First-principles data

an isolated pair of neutral Ca and Lu atoms, lowest electronic state found, relative to the separate atoms by scalar-relativistic MP2 (remark: not checked against measurements; less sure, as one determinant describes the pair poorly) → interatomic potential at 2.2 Å 2.906 eV, interatomic potential at 2.4 Å 1.867 eV
cubic indium phosphide (F-43m), tellurium-on-phosphorus substitution (TeP) by DD-RSH-CAM (remark: this method missed its lab check) → highest thermodynamically stable charge state 1 e, lowest stable net charge 0.00 e
amorphous InGaZnO4 of low density (5.24 g/cm³), H atom (neighbours Zn at 1.57 Å (which has 2 O), In at 2.08 Å (4 O); nearest O at 2.75 and 2.81 Å) at an O vacancy holding one H (charge 0; as H on metal; the missing O was bonded to 1 In and 2 Zn; nearest metals Zn at 1.8 Å, In at 1.9 Å, Zn at 2.1 Å, Zn at 2.5 Å and Zn at 3.2 Å) by r²SCAN (remark: a learned potential made the glass; this form is never the stable one in HSE06) → site-projected s spin magnetisation (PAW sphere) 0.001 electrons
beta-silicon nitride, silicon vacancy (VSi), μ_tot(q = -2) = 0 μB, μ_tot(q = -3) = 1 μB by HSE06 (remark: a lower electronic state was found; one vibration describes it poorly; such values missed their lab check) → Huang–Rhys factor for lattice relaxation after the charge-state change -3 → -2, evaluated in charge state -2 24, effective vibrational quantum ħΩ at charge -2 along the generalized coordinate Q between charge states -2 and -3 94 meV, Huang–Rhys factor for lattice relaxation after the charge-state change -2 → -3, evaluated in charge state -3 87, effective vibrational quantum ħΩ at charge -3 along the generalized coordinate Q between charge states -2 and -3 33 meV
amorphous Ga-Zn oxide (Ga:Zn = 1:1), Zn atom (bonded to 4 O; 3.67 Å from the defect) at an O vacancy (charge 0; the missing O was bonded to 3 Ga; nearest metals Ga at 1.5 Å, Ga at 1.7 Å, Ga at 2.7 Å, Zn at 3.1 Å and Zn at 3.2 Å) by r²SCAN (remark: such values missed their lab check; a learned potential made the glass) → electric quadrupole interaction constant C_Q(⁶⁷Zn) 16.5 MHz, asymmetry parameter of the nuclear quadrupole interaction 0.79
CsCl-type GaRh, relaxed using the r2SCAN functional by HSE06 + Boltzmann transport with a constant mean free path (remark: not checked against measurements) → transverse orbital magnetoresistance Δρ/ρ at Bλ = 100 T nm (averaged over three axes) 0.47 %, transverse orbital magnetoresistance Δρ/ρ at Bλ = 1000 T nm (averaged over three axes) 22 %, longitudinal Lorentz-force magnetoresistance Δρ/ρ_0 (three-axis mean, B × mean free path = 100 T nm) 0.046 %, longitudinal Lorentz-force magnetoresistance Δρ/ρ_0 (three-axis mean, B × mean free path = 1000 T nm) 1.0 %
monoclinic zirconium dioxide (P21/c), iron-on-zirconium substitution (FeZr), charge -1, spin 5/2, about C1 symmetry, nucleus: Zr with 7 O at 2.03 to 2.31 Å, 3.83 Å from the atom with the most spin by DD-PBE0 on HSE06 geometries (remark: hardly checked against measurements for such a metal; the isotropic part lacks core polarization) → ⁹¹Zr dipolar hyperfine term T (A∥ = a_iso + 2T) -0.44 MHz
diamond cubic silicon (Fd-3m), zinc-vacancy complex (ZnSi–VSi), μ_tot(q = 0) = 0 μB, μ_tot(q = -1) = 1 μB by r²SCAN (remark: it has rearranged away from the named sites; such values missed their lab check) → full width at half maximum of the emission band at 0 K for hole capture at charge -1 0.06 eV
CF4 adsorbed on bare rutile SnO2(110), coverage 0.78 per nm², intact by ωB97M-V//r2SCAN+rVV10 (remark: not checked against measurements; depends on the slab's thickness) → adsorption energy E_ads (negative = exothermic) -0.48 eV
Al3Os2 (I4/mmm), native aluminum interstitial (Al_i) by r2SCAN + defect scattering theory (remark: not checked against measurements; may not be converged with the cell's size; a host atom left its site as it relaxed; spin-orbit coupling would change it) → direction-averaged residual resistivity per atomic percent in the dilute limit 38.6 μΩ cm per at.%, a-axis residual resistivity per atomic percent in the dilute limit 15.7 μΩ cm per at.%, dilute-limit defect resistivity per at.% for current along c 84.5 μΩ cm per at.%
copper (Fm-3m), relaxed (111)[11-2] shear, constant hydrostatic P = 8 GPa, stress and strain measured from the pressurized state by r²SCAN → normal strain ε_n across the shear plane at γ = 14% 0.2 %, normal strain ε_n across the shear plane at γ = 17.5% 0.1 %
NiSi (MnP-type), (110) twin boundary, As on Si site, 0.68 nm² per solute atom by GGA-PBEsol (remark: not checked against measurements) → solute binding energy at the most stable site relative to a substitutional site in bulk NiSi, negative if bound -0.14 eV
PtLuSi (Pnma), at the r2SCAN equilibrium geometry, lattice constants ordered b < a < c by HSE06 + Boltzmann transport with a constant mean free path (remark: not checked against measurements) → transverse orbital magnetoresistance Δρ/ρ at Bλ = 100 T nm (averaged over three axes) 2.3 %, transverse orbital magnetoresistance Δρ/ρ at Bλ = 1000 T nm (averaged over three axes) 45 %, longitudinal Lorentz-force magnetoresistance Δρ/ρ_0 (three-axis mean, B × mean free path = 100 T nm) 1.4 %, longitudinal Lorentz-force magnetoresistance Δρ/ρ_0 (three-axis mean, B × mean free path = 1000 T nm) 25 %
perovskite (SrTiO3)_8 containing 4 substitutional Ca at Sr positions, one quasi-random cell, (110) film at 0% biaxial strain, space group Pm by GGA-PBEsol (remark: not checked against measurements; for one orientation of the dopants) → lowest zone-center optical phonon frequency of the 40-atom cell without LO-TO splitting 40 1/cm, highest zone-centre optical phonon frequency in the 40-atom cell without LO-TO splitting 811 1/cm
wurtzite gallium nitride (P63mc), silicon-on-nitrogen substitution (SiN), spin magnetic moments of 1 and 0 μB in charge states +4 and +3, respectively, metastable in charge state +4 by DD-r2SCAN + one-dimensional multiphonon theory with HSE06 coupling (remark: it has rearranged away from the named sites; one charge is never the lowest (negative U); the same atoms are lower as another defect; an unsure charge correction; the repulsion is overstated; such values missed their lab check badly, and real capture can be far faster) → hole capture cross section by direct multiphonon emission at 300 K for the defect in charge state +3 4.7e-21 cm²
gas-phase dissociative electron attachment e⁻ + Sn(dmamp)2 → Sn(dmamp) + dmamp⁻, dmamp: 1-dimethylamino-2-methyl-2-propoxo by r2SCAN-D4//ωB97X-D3(BJ) (remark: not checked against measurements) → thermodynamic threshold energy at 0 K 1.97 eV
amorphous In-Ga-Zn oxide (In:Ga:Zn = 3:1:2), In atom (bonded to 6 O; 2.68 Å from the defect) at interstitial H (charge +1; as a hydroxyl; nearest metals Zn at 2.4 Å, In at 2.5 Å, In at 2.7 Å, Ga at 3.0 Å and In at 3.0 Å) by HSE06 on r2SCAN geometries (remark: such values missed their lab check, which had only other elements; a learned potential made the glass) → ¹¹⁵In C_Q 221 MHz
gas-phase formation of Si(CH3)3(OCHO) and CH4 from Si(CH3)4 and HCOOH by protonolysis by transition-state theory with Eckart tunneling on ωB97M-V//ωB97X-D3(BJ) (remark: this method missed its lab check on rates) → log10 of the high-pressure-limit rate constant (cm³ molecule⁻¹ s⁻¹) at 100 °C -37.8, log10 of the high-pressure-limit rate constant (cm³ molecule⁻¹ s⁻¹) at 200 °C -32.9, log10 of the high-pressure-limit rate constant (cm³ molecule⁻¹ s⁻¹) at 300 °C -29.6, log10 of the high-pressure-limit rate constant (cm³ molecule⁻¹ s⁻¹) at 400 °C -27.3
clean W(110), reaction HfCp2Cl2 → C10H9Cl2Hf* + H* (by C-H scission; HfCp2Cl2 = dichlorobis(cyclopentadienyl)hafnium) at a full inhibitor layer of aniline (bound by aniline → C6H6N* + ½ H2; 2.0 per nm²), lateral cell area 1.48 nm², under 10 Pa of gas by transition-state theory on optB88-vdW//r2SCAN+rVV10 (remark: not checked against measurements; with estimated vibrations) → Arrhenius parameter E_a for the rate constant from the adsorbed state at 250 °C 0.70 eV, decadic logarithm of the rate coefficient in s⁻¹ for reaction out of the adsorbed state at 250 °C 6.4, log10 of the reverse rate constant in s⁻¹ at 250 °C 4.1, log10 of the fraction of impinging molecules that react at 250 °C -1.5
MgSiO3 with an amorphous structure, reaction Si-O + NH3 → Si-NH2 + H-O of one molecule with one Si-O bond, at one 1.56 Å bond picked for a low transition state and for a low product, with the attacked Si bonded to 4 O, and the leaving O to 1 Si and 1 Mg at an angle of 135° to the bond by rev-vdW-DF2 on r2SCAN+rVV10 geometries (remark: not checked against measurements; a learned potential made the glass; other bonds change too; the search is unsure in glasses with a metal) → encounter complex energy relative to the infinitely separated molecule and glass -1.13 eV
the reaction CH3NH* → CH2NH* + H* on Rh(111) by harmonic transition-state theory on RPBE//rev-vdW-DF2 → log10(k_f/s⁻¹) at 200 °C 6.1, log10(k_f/s⁻¹) at 300 °C 7.3, log10(k_f/s⁻¹) at 400 °C 8.1, log10 of the reverse rate constant in s⁻¹ at 300 °C, per site at unit coverages 7.0
sinoite (disilicon dinitride oxide), carbon-on-nitrogen substitution (CN), charge 0, spin 1/2, about C1 symmetry, nucleus: Si with 1 O at 1.62 Å and 3 N at 1.71 to 1.73 Å, 4.42 Å from the atom with the most spin by HSE06 (remark: the isotropic part lacks core polarization) → smallest-magnitude principal value of the ²⁹Si hyperfine tensor -4.68 MHz, ²⁹Si A-tensor principal component of second-largest magnitude -4.77 MHz, ²⁹Si principal hyperfine coupling constant of largest magnitude -6.45 MHz
a-Al2O3 with an OH site density of 7.2 sites/nm², reaction [C4H9O3P]H* + MoOCl4 → [C4H9O3P]MoOCl3* + HCl at a full inhibitor layer of butylphosphonic acid (bound by BuPO3H2 + OH* → PC4H10O3* + H2O; 5.4 per nm²), lateral cell area 1.11 nm², under 10 Pa of gas by transition-state theory on optB88-vdW//r2SCAN+rVV10 (remark: not checked against measurements; a chelated product may be lower; from a constrained structure, not a true saddle; one patch of a glass that a learned potential made; other bonds change too; the reference layer relaxed to a lower form; the slab has a lower form; the true top may be higher; with estimated vibrations) → log10 of the net turnover frequency in s⁻¹ at 250 °C, neglecting competing reactions -6.9, log10 of the net turnover frequency in s⁻¹ at 400 °C, neglecting competing reactions -5.5, log10 of the net turnover frequency in s⁻¹ at 550 °C, neglecting competing reactions -4.5
the aqueous equilibrium [Cd(C2H3N3)(H2O)5]²⁺ ⇌ [Cd(C2H2N3)(H2O)5]⁺ + H⁺, ligand, in any protonation state: 1,2,4-triazole by ωB97M-V/C-PCM//B3LYP-D4 with no outer waters and a literature proton hydration energy (remark: the same calculation in ωB97M-V/SMD missed its lab check) → acid dissociation constant (pKa) at 25 °C 4.7